Within DFT-r2SCAN, near-interfacial V_O in model 2 of an amorphous SiO₂/InGaZnO₄ bilayer, both layers amorphous (6.6 Å into the amorphous InGaZnO4 from interface 1, total charge +2, reaction: H in the O vacancy + H on a nearby anion → the vacancy + H2) (remark: one path at one site in one model; the end is hardly a minimum; the reactants have a lower arrangement; only H's modes are counted, with one too many at the saddle; not checked against measurements) is found to have a ZPE correction to the forward barrier (H) of -0.105 eV, a forward-barrier shift from zero-point motion with deuterium of -0.074 eV, a ZPVE correction to the reverse reaction barrier with H of -0.006 eV, a ZPE(transition state) − ZPE(final state) for deuterium of -0.004 eV, a zero-point energy contribution to ΔE of reaction, with hydrogen of -0.099 eV and a ΔE_ZPE (reaction, D) of -0.070 eV. Within DFT-r2SCAN, an O vacancy near the interface of SiO2 on Si(001) (model 2) (1.4 Å into the Si from interface 1, total charge 0, reaction: Si-Si + H2O → Si-OH + H-Si) (remark: one path at one site in one model; may include a change elsewhere in the stack; only H's modes are counted, with one too many at the saddle; not checked against measurements) is found to have a ZPE correction to the forward barrier (H) of -0.089 eV, a forward-barrier shift from zero-point motion with deuterium of -0.063 eV, a ZPVE correction to the reverse reaction barrier with H of 0.029 eV, a ZPE(transition state) − ZPE(final state) for deuterium of 0.021 eV, a zero-point energy contribution to ΔE of reaction, with hydrogen of -0.118 eV and a ΔE_ZPE (reaction, D) of -0.084 eV. Within DFT-r2SCAN, a Si dangling bond (backed by two O and one Si) near the interface of SiO2 on Si0.75Ge0.25(110) strained to Si (1.4 Å into the amorphous SiO2 from interface 1, total charge -1, reaction: Si-H + H in a bond of the channel → bare Si + H2) (remark: one path at one site in one model; the bonds that change differ from those named; the products have a lower arrangement; only H's modes are counted; the same calculation in HSE06 missed its lab check) is found to have a ZPE correction to the forward barrier (H) of -0.150 eV, a forward-barrier shift from zero-point motion with deuterium of -0.106 eV, a ZPVE correction to the reverse reaction barrier with H of -0.120 eV, a ZPE(transition state) − ZPE(final state) for deuterium of -0.085 eV, a zero-point energy contribution to ΔE of reaction, with hydrogen of -0.030 eV and a ΔE_ZPE (reaction, D) of -0.021 eV. a Si dangling bond (backed by two Si and one O) near the interface of HfO2/SiO2 on Si(001) (0.5 Å into the Si from interface 4, the lower (001) face of Si against SiO2, total charge 0, reaction: Si-H + H2S → Si-SH + H2) was studied in DFT-r2SCAN (remark: one path at one site in one model; the products have a lower arrangement; only H's modes are counted; not checked against measurements), where its ZPE correction to the forward barrier (H) equals -0.113 eV, its forward-barrier shift from zero-point motion with deuterium equals -0.080 eV, its ZPVE correction to the reverse reaction barrier with H equals -0.040 eV, its ZPE(transition state) − ZPE(final state) for deuterium equals -0.028 eV, its zero-point energy contribution to ΔE of reaction, with hydrogen equals -0.072 eV and its ΔE_ZPE (reaction, D) equals -0.051 eV.